Simulation summary

Task: estimate the r2SCAN meta-GGA result for ReMn$_3$C (space group P4/mmm).
Answer: atomic volume 12.7 Å3/atom

Task: estimate the r2SCAN+rVV10 result for Tl$_2$Te$_5$ (space group C2/m).
Answer: net spin moment 0.00 μB/atom

Task: estimate the r2SCAN meta-GGA result for KGdPd$_6$ (space group P4/mmm).
Answer: net spin moment 0.00 μB/atom

Task: estimate the r2SCAN+D4 result for LiYP$_2$Se$_6$ (space group R3) (gap: HSE06, wavelength: 589, thickness: 500).
Answer: calculated Kane energy parameter of the lowest vertical band-to-band transition 0.04 eV

Q: What does r2SCAN meta-GGA give for CaMn3Pt4O12 (space group Im-3)?
A: The atomic volume is 11.2 Å3/atom.

Task: estimate the r2SCAN meta-GGA result for potassium dicyanamide (KC$_2$N$_3$) (space group P-62m).
Answer: ΔE$_f$ -0.24 eV per atom

Q: What does r2SCAN meta-GGA give for FeONBr3 (space group Cc)?
A: The D$_{calc}$ is 3.61 g/cm^3 and the cohesive energy per atom is 3.05 eV per atom.

Task: estimate the r2SCAN+U result for VCoKSiO6 (space group C2).
Answer: calculated min. direct gap 2.32 eV

Q: What does r2SCAN+U give for Sr$_2$CoRhO$_6$ (space group C2/m)?
A: The net spin moment is 0.60 μB/atom.

Q: What does r2SCAN meta-GGA give for (SF$_3$)(SOF$_2$)(SO$_3$F) (space group P1)?
A: The calculated min. direct gap is 4.23 eV.

Q: What does r2SCAN meta-GGA give for Zn$_2$GaAlTe$_4$ (space group Ama2)?
A: The net spin moment is 0.00 μB/atom.

Task: estimate the r2SCAN meta-GGA result for CsTmO2 (space group R-3m) (remark: 4f moments left out).
Answer: net spin moment 0.00 μB/atom

Task: estimate the r2SCAN meta-GGA result for Mg(BrO3)2 (space group P21/c).
Answer: D$_{calc}$ 3.52 g/cm^3, formation energy with respect to competing phases 131 meV atom⁻¹ and cohesive energy per atom 2.92 eV per atom

Task: estimate the r2SCAN+rVV10 result for CsBiSe$_2$ (space group C2/c).
Answer: first-step mass loss due to Se release 15.8 %

Q: What does r2SCAN+U give for K2CuMnF6 (space group P4/m) (remark: the magnetic order is undecided)?
A: The net spin moment is 0.40 μB/atom.

Q: What does r2SCAN meta-GGA give for Na$_3$Pt$_3$Sb$_2$ (space group R-3m)?
A: The D$_{calc}$ is 8.45 g/cm^3, the cohesive energy per atom is 3.65 eV per atom and the density of states at the Fermi level is 0.35 per eV per atom.

Task: estimate the r2SCANh result for Li$_3$AlGeO$_5$ (space group Pna2$_1$).
Answer: net spin moment 0.00 μB/atom

Q: What does r2SCAN+D4 give for phosphorus tetroxide (P$_4$O$_8$) (space group C2/c)?
A: The calculated E$_{gap}$ is 4.66 eV.

Q: What does r2SCAN+rVV10 give for V$_8$O$_7$F$_2$ (space group P-3m1)?
A: The net spin moment is 0.00 μB/atom.

Q: What does r2SCAN meta-GGA give for Ca$_2$Os$_2$O$_7$ (space group Fd-3m)?
A: The net spin moment is 0.00 μB/atom.

Q: What does GW (G0W0 from HSE06) give for Rb$_2$Ni$_3$Se$_4$ (space group Fmmm) (start: HSE06)?
A: The calculated E$_{gap}$ is 2.01 eV.

Q: What does r2SCAN+rVV10 give for indium monofluoride (InF) (space group P4/nmm)?
A: The atomic volume is 18.4 Å3/atom.

As measured, Cu2ZnSiSe4 (wurtz-stannite, Pmn21) has a band gap of 2.2 eV (indirect, E parallel to c, extrapolated to 0 K).
Q: What does HSE06 hybrid DFT give for kesterite copper zinc silicon selenide?
A: The calculated E$_{gap}$ is 1.97 eV.

Q: What does evGW0 give for CsRb$_2$KS$_4$ (space group Pmm2)?
A: The calculated E$_{gap}$ is 4.45 eV.

Task: estimate the DFT (PBEsol) result for Li$_7$Ti$_2$Ag$_6$ (space group I4/mmm).
Answer: atomic volume 15.9 Å3/atom

Task: estimate the r2SCAN+U result for NiP2O6 (space group C2/c).
Answer: maximum local magnetic moment 1.74 Bohr magnetons, net magnetization 0.00 T and energetic preference for ferromagnetism over the lowest-lying alternative ordering -2 meV per magnetic atom

Q: What does r2SCAN meta-GGA give for RbV$_2$HS$_2$ (space group P4/mmm)?
A: The ΔE$_f$ is -1.11 eV per atom.

Q: What does r2SCAN meta-GGA give for CrFe$_2$As (space group Cmcm)?
A: The maximum local magnetic moment is 3.08 Bohr magnetons, the net magnetization is 0.00 T, the Fermi-level spin polarization magnitude is 0.0 % and the energetic preference for ferromagnetism over the lowest-lying alternative ordering is -73 meV per magnetic atom.

Q: What does r2SCAN+rVV10 give for CoAlO2(OH)2 (space group P21/m)?
A: The atomic volume is 7.1 Å3/atom.

Q: What does r2SCAN meta-GGA give for LiSc2Ga3 (space group P63/mmc)?
A: The ΔE$_f$ is -0.51 eV per atom.

When KNiF3 (Pm-3m) is measured, the Curie-Weiss temperature is -851 K (fit above 650 K).
Q: What does PBE force theorem give for perovskite KNiF3 (space group Pm-3m) (transition: Néel)?
A: The Weiss constant θ from force-theorem J$_{ij}$ is -638 K, the magnon bandwidth from the magnetic force theorem is 238 meV and the magnon speed v$_m$ (force theorem) is 84.2 km s⁻¹.

Q: What does DFT (PBE) give for RbMnBr2Cl2 (space group R-3)?
A: The D$_{calc}$ is 3.20 g/cm^3, the formation energy with respect to competing phases is 20 meV atom⁻¹ and the cohesive energy per atom is 2.93 eV per atom.